Simulation summary

PBEsol run on a single W adatom on W(110) with Ge in a quarter of its top layer (remark: not checked against measurements; the added element's arrangement is assumed) finished: hopping diffusion barrier E_hop along the lowest-barrier direction = 1.050 eV, exchange-mechanism migration barrier of the adatom at the surface = 0.221 eV
r²SCAN+rVV10 run on Rh adatom on Cu(100) (remark: this method missed its lab check on barriers) finished: hopping diffusion barrier E_hop along the lowest-barrier direction = 0.894 eV, exchange-mechanism migration barrier of the adatom at the surface = 0.804 eV
PBEsol run on Cl adatom on Mo(110) (remark: the same calculation in r2SCAN+rVV10 missed its lab check on barriers) finished: hopping diffusion barrier E_hop along the lowest-barrier direction = 0.229 eV
RPBE run on isolated Cu adatom on a pseudomorphic Mo monolayer on Ta(110) (remark: not checked against measurements; the added element's arrangement is assumed) finished: hopping diffusion barrier E_hop along the lowest-barrier direction = 0.244 eV
RPBE run on adsorbed Rh monomer on two Rh monolayers grown pseudomorphically on Ru(0001) (remark: not checked against measurements; the program warned about an electronic state; functionals disagree on its spin; the added element's arrangement is assumed) finished: hopping diffusion barrier E_hop along the lowest-barrier direction = 0.252 eV
r²SCAN+rVV10 run on Ir adatom on Ti(0001) (remark: this method missed its lab check on barriers) finished: hopping diffusion barrier E_hop along the lowest-barrier direction = 0.272 eV
r²SCAN+rVV10 run on single Ir adatom on Ir(111) with 25% of the surface-layer atoms replaced by Ag (remark: not checked against measurements; the added element's arrangement is assumed) finished: hopping diffusion barrier E_hop along the lowest-barrier direction = 1.742 eV, exchange-mechanism migration barrier of the adatom at the surface = 1.085 eV
RPBE run on a single Cu adatom on Co(0001) under 3% of biaxial tension (remark: not checked against measurements) finished: hopping diffusion barrier E_hop along the lowest-barrier direction = 0.069 eV
RPBE run on Ta adatom on Ni(111) (remark: the same calculation in r2SCAN+rVV10 missed its lab check on barriers) finished: hopping diffusion barrier E_hop along the lowest-barrier direction = 0.105 eV
r²SCAN+rVV10 run on a single Rh adatom on Rh(111) with Ag in a quarter of its top layer (remark: not checked against measurements; functionals disagree on its spin; the slab's magnetism may be an artefact; the added element's arrangement is assumed) finished: hopping diffusion barrier E_hop along the lowest-barrier direction = 0.847 eV, exchange-mechanism migration barrier of the adatom at the surface = 1.337 eV